TaW3Si8 (C2/m), +3% uniaxial strain along [100], other dimensions held / GGA-PBE / nearest-neighbor distance averaged over all atoms: 2.643 Å / smallest first-neighbour distance of tungsten: 2.626 Å / maximum first-shell W–neighbour separation r_max: 2.740 Å
Mn2OS (P21/m, No. 11), -2.4% (100) biaxial strain, out-of-plane dimension fixed / GGA-PBEsol / nearest-neighbor distance averaged over all atoms: 2.137 Å / smallest first-neighbour distance of oxygen: 2.027 Å / maximum first-shell O–neighbour separation r_max: 2.143 Å
BiInBr6, isolated sheet, +1.2% in-plane biaxial strain / GGA-PBEsol / nearest-neighbor distance averaged over all atoms: 2.715 Å / z_max − z_min of the atomic positions: 3.170 Å / smallest first-neighbour distance of bromine: 2.692 Å / maximum first-shell Br–neighbour separation r_max: 2.872 Å
Zr3TiO8 (C222, No. 21), -2.25% (100) biaxial strain, out-of-plane dimension fixed / GGA-PBEsol / nearest-neighbor distance averaged over all atoms: 1.978 Å / smallest first-neighbour distance of titanium: 1.928 Å / maximum first-shell Ti–neighbour separation r_max: 1.994 Å
HfCoGa5 (P4/mmm, No. 123), +1% (001) biaxial strain, out-of-plane dimension fixed / GGA-PBE / nearest-neighbor distance averaged over all atoms: 2.595 Å / smallest first-neighbour distance of cobalt: 2.470 Å / maximum first-shell Co–neighbour separation r_max: 2.470 Å
GeSc2Te4, sheet / GGA-PBEsol / nearest-neighbor distance averaged over all atoms: 2.823 Å / z_max − z_min of the atomic positions: 10.72 Å / cell parameter a: 4.021 Å / average nearest-neighbor distance at the 6-coordinate Sc site: 2.897 Å
CdZnO2 (Cm, No. 8), at the lattice parameters of MgZnO2 / GGA-PBE / nearest-neighbor distance averaged over all atoms: 1.977 Å / average nearest-neighbor distance at the 4-coordinate Cd site: 2.153 Å
Pb2SrTi3O9 (Amm2, No. 38), at the lattice parameters of Ba2SrTi3O9 / r²SCAN / nearest-neighbor distance averaged over all atoms: 2.015 Å / average nearest-neighbor distance at the 12-coordinate Pb site: 2.841 Å
HfPtSi (F-43m, No. 216), at the lattice parameters of HfNiSi / GGA-PBEsol / nearest-neighbor distance averaged over all atoms: 2.477 Å / average nearest-neighbor distance at the 8-coordinate Pt site: 2.477 Å
Zr2CS2 (I4/mmm, No. 139), at the lattice parameters of Ti2CS2 / r2SCAN+D3(BJ) / nearest-neighbor distance averaged over all atoms: 2.260 Å / average nearest-neighbor distance at the 2-coordinate Zr site: 2.024 Å
DyFePd4 (P-6m2, No. 187), at the lattice parameters of DyFeNi4 / GGA-PBEsol / nearest-neighbor distance averaged over all atoms: 2.453 Å / average distance from the Pd site to its first coordination shell: 2.408 Å
SrBi2O4, sheet, -0.75% biaxial strain in its plane / GGA-PBE / nearest-neighbor distance averaged over all atoms: 2.151 Å / z_max − z_min of the atomic positions: 6.547 Å / smallest first-neighbour distance of bismuth: 2.044 Å / maximum first-shell Bi–neighbour separation r_max: 2.285 Å
Ga3AlN3Sb (P3m1, No. 156), +3% (0001) biaxial strain, out-of-plane dimension fixed / rev-vdW-DF2 / nearest-neighbor distance averaged over all atoms: 2.061 Å / smallest first-neighbour distance of aluminum: 1.902 Å / maximum first-shell Al–neighbour separation r_max: 1.960 Å
Tl5Te3 (I4/mcm, No. 140), +2% (100) biaxial strain, out-of-plane dimension fixed / GGA-PBEsol / nearest-neighbor distance averaged over all atoms: 3.191 Å / smallest first-neighbour distance of thallium: 3.175 Å / maximum first-shell Tl–neighbour separation r_max: 4.071 Å
LiFeO2 (P63mc), +1.5% biaxial strain in the (0001) plane, other dimensions held / GGA-PBE (remark: not the ground state) / nearest-neighbor distance averaged over all atoms: 2.079 Å / smallest first-neighbour distance of iron: 2.061 Å / maximum first-shell Fe–neighbour separation r_max: 2.077 Å
Ba3ZnP2O (P4/mmm, No. 123) / GGA-PBE (remark: doubtful) / nearest-neighbor distance averaged over all atoms: 2.497 Å
Ag4CuAl5 (P-6m2, No. 187), +1.12% shear, axes [11-20] and [0001] / GGA-PBEsol / nearest-neighbor distance averaged over all atoms: 2.691 Å / smallest first-neighbour distance of silver: 2.753 Å / maximum first-shell Ag–neighbour separation r_max: 2.898 Å
InCl (indium monochloride) (I4/mmm, No. 139), at the lattice parameters of HgCl / rev-vdW-DF2 / nearest-neighbor distance averaged over all atoms: 2.597 Å / average nearest-neighbor distance at the 2-coordinate In site: 2.764 Å
InBNSb (P3m1, No. 156), at the lattice parameters of InBNAs / r²SCAN / nearest-neighbor distance averaged over all atoms: 1.835 Å / average nearest-neighbor distance at the 3-coordinate Sb site: 2.194 Å
Sn3S4Se2, sheet, +1% biaxial strain in its plane / GGA-PBEsol / nearest-neighbor distance averaged over all atoms: 2.610 Å / z_max − z_min of the atomic positions: 3.082 Å / smallest first-neighbour distance of selenium: 2.690 Å / maximum first-shell Se–neighbour separation r_max: 2.706 Å
MnCo2Ge (Fm-3m, No. 225), at the lattice parameters of MnCo2Si / GGA-PBEsol / nearest-neighbor distance averaged over all atoms: 2.415 Å / average nearest-neighbor distance at the 8-coordinate Ge site: 2.415 Å
β-cristobalite-type GeO2 (I-42d) / GGA-PBEsol (remark: doubtful) / nearest-neighbor distance averaged over all atoms: 1.771 Å / average nearest-neighbor distance at the 4-coordinate Ge site: 1.771 Å
GaAl11 (Amm2), +1.12% shear strain between [010] and [001] / GGA-PBEsol / nearest-neighbor distance averaged over all atoms: 2.810 Å / smallest first-neighbour distance of aluminum: 2.805 Å / maximum first-shell Al–neighbour separation r_max: 2.872 Å
Mg3Zn5O8 (Pm, No. 6), +2% (001) biaxial strain, out-of-plane dimension fixed / GGA-PBE / nearest-neighbor distance averaged over all atoms: 1.999 Å / smallest first-neighbour distance of magnesium: 1.994 Å / maximum first-shell Mg–neighbour separation r_max: 2.039 Å